Computed values

Compound	Space group	System	Functional	Remark	Result
PrPtAl	Pnma, orthorhombic	-	DFT-r2SCAN	-	per-axis rms displacement of Pr atoms from equilibrium at 0 K 0.036 angstrom; per-axis rms displacement of Pt atoms from equilibrium at 0 K 0.034 angstrom; per-axis rms displacement of Al atoms from equilibrium at 0 K 0.054 angstrom
CaZrO3	Cmcm, orthorhombic	at 600 K	DFT-r2SCAN	-	third-order anharmonic force in classically sampled thermal configurations as a percent of the harmonic force 20; 4ph percentage of the scattering rate of heat-carrying modes 22; wave-like tunneling share of κL in percent 19
SrMgTe2	R-3m, rhombohedral	-	r2SCAN+rVV10	-	phonon cutoff frequency 244 cm⁻¹; highest LO phonon frequency at Γ 244 cm⁻¹; arithmetic mean of the phonon frequencies 113 cm⁻¹; ΘD from the first moment of the phonon DOS 217 K; widest phononic band gap 0 cm⁻¹; zero-point energy 21.1 meV atom⁻¹
NaCrSi2O6	C2/c	at 300 K	r2SCAN+U	-	lattice contribution to the thermal conductivity parallel to a 7.8 W m⁻¹ K⁻¹; b-direction phonon thermal conductivity kph 8.5 W m⁻¹ K⁻¹; c-axis lattice thermal conductivity 12 W m⁻¹ K⁻¹
LaAs2P	Pm, monoclinic	n-type conduction	HSE06 with spin–orbit coupling	-	highest power factor normalised by the relaxation time at 600 K with a Seebeck coefficient of magnitude no less than 100 microvolts per K 11 ×10¹⁰ W/(m K² s)
AgCu2TaSe4	P-42m	-	r2SCAN+rVV10	-	cV(298 K) 0.259 kJ/(kg K)
RbVP2S7	C2	-	r2SCAN+rVV10	-	total magnetic moment per atom 0.00 Bohr magnetons per atom
LaAgZnAs2	P3m1	electrons	r2SCAN with spin–orbit coupling	The undoped crystal's own electrons and holes change the coefficient by 10 μV/K or more up to 10¹⁸ per cm³ at 600 K and up to 10¹⁹ at 900 K, and the second set's often at heavier doping and lower temperature too. Those values hang on the gap, and on giving electrons and holes the same relaxation time. r2SCAN usually makes a gap too narrow. HSE06 gives these bands a gap of 0.71 eV	S at carrier concentration 1e+18 cm⁻³ and T = 600 K -543 μV/K; S at carrier concentration 1e+19 cm⁻³ and T = 600 K -411 μV/K; S at carrier concentration 1e+20 cm⁻³ and T = 600 K -250 μV/K; S at carrier concentration 1e+21 cm⁻³ and T = 600 K -122 μV/K
Ba6Zn6ZrS14	I4/mcm, tetragonal	-	r2SCAN+rVV10	-	rms displacement of Ba along c at 298 K 0.108 angstrom; 298 K rms displacement ⟨u_⊥c²⟩^(1/2) of barium atoms 0.110 angstrom; rms displacement of Zn along c at 298 K 0.098 angstrom; 298 K rms displacement ⟨u_⊥c²⟩^(1/2) of zinc atoms 0.107 angstrom; rms displacement of Zr along c at 298 K 0.067 angstrom; 298 K rms displacement ⟨u_⊥c²⟩^(1/2) of zirconium atoms 0.098 angstrom
Rb2LiLa(BO3)2	P21/c, monoclinic	at 300 K	DFT-r2SCAN	-	phonon frequency below which 50% of the heat is carried 34 cm⁻¹; phonon frequency below which 90% of the heat is carried 258 cm⁻¹
ordered In0.25Al0.75As	P-43m, cubic	-	DFT-r2SCAN	-	εs 11.2
ZnRhF7	Imma, orthorhombic	-	DFT-r2SCAN	-	phonon cutoff frequency 746 cm⁻¹; highest LO phonon frequency at Γ 744 cm⁻¹; arithmetic mean of the phonon frequencies 295 cm⁻¹; ΘD from the first moment of the phonon DOS 567 K; widest phononic band gap 86 cm⁻¹; zero-point energy 54.9 meV atom⁻¹